{"formula": "α-cristobalite SiO2(101) with 4.9 single Si-OH groups per nm²", "case": "etch step (*O)2SiF2 + HCl(g) → (*O)SiClF2 + *OH (HCl breaking the Si-O back bond; once the site has reacted with 1 HF), 1.63 nm² cell", "xc": "HSE06-D3(BJ)//r2SCAN+rVV10", "remark": "r2SCAN+rVV10 missed its lab check on barriers", "E(TS) − E(adsorbed state) [eV]": 1.65, "transition-state energy relative to the separated reactants [eV]": 1.15, "barrier height for the reverse reaction [eV]": 0.93}
{"formula": "Cl-terminated Si(111) (one Cl per surface Si atom)", "case": "etch step (*Si)3SiCl + HF(g) → (*Si)3SiF + HCl(g) (HF replacing Cl), 1.15 nm² cell", "xc": "RPBE//r2SCAN+rVV10", "remark": "r2SCAN+rVV10 missed its lab check on barriers; a higher saddle may lie on the way", "E_act (adsorbed reactants → TS) [eV]": 1.75, "transition-state energy relative to the separated reactants [eV]": 1.76, "reverse barrier from the adsorbed products [eV]": 2.12}